## NbCo4Ni (F-43m, No. 216), neutral Nb-on-Ni antisite defect, 24-atom cell, chemical potentials of the pure elements
r2SCAN results
formation energy: -0.51 eV

## Hf3Pt2PdZnIn2(0 1 0) (Amm2, No. 38), 12.9-Å-thick slab
r²SCAN+SOC results
remark: doubtful: it includes the strain energy of another functional's geometry
surface energy: 1.80 J/m²

## Rb2FeH4 (I4/mmm, No. 139)
PBEsol results
net magnetic moment: 0.29 μB per atom

## HfSn3S8 (Pm), neutral S vacancy (site 4 of 8), 24-atom cell, from the pure elements
r2SCAN results
remark: doubtful: it includes the strain energy of another functional's geometry
formation energy: 1.84 eV

## InGaAl4As6 (Cm, No. 8), neutral As monovacancy (site 6 of 6), cell size N_atoms = 36
HSE06 results
theoretical widest gap near the Fermi level: 0.967 eV
theoretical gap between filled and empty levels: 0.000 eV

## Cd3Zn3S4Se2 (C2, No. 5)
PET-OMAD-S (machine-learned potential) results
formation energy: -0.68 eV per atom

## cesium borohydride (CsBH4), film, in (001) orientation,, about 14 Å thick, orientation given in the ordered crystal's axes, with chlorine in place of the outermost hydrogen
HSE06 results
theoretical smallest direct gap: 2.558 eV

## CuBiSF2 (Cmcm, No. 63)
HSE06 results
theoretical widest gap near the Fermi level: 2.822 eV
theoretical gap between filled and empty levels: 2.822 eV

## RhPt2Zn (R-3m, No. 166)
r2SCAN results
volume: 14.5 Å³ per atom

## SnHgSe2 (R3m, No. 160), 2D slab, layer count 1
HLE17 results
remark: doubtful
electron affinity: 5.60 eV

## BaMgS2(1 0 0) (Pnma, No. 62), 14.3-Å-thick slab
HISS+SOC results
electron affinity: 3.57 eV

## CdZn2STe2 (Imm2, No. 44)
HSE06 results
lattice constant a: 4.254 Å
lattice constant b: 4.309 Å
lattice constant c: 18.14 Å
density: 5.299 g/cm³
mean distance to the nearest neighbour: 2.565 Å
shortest distance between two atoms: 2.441 Å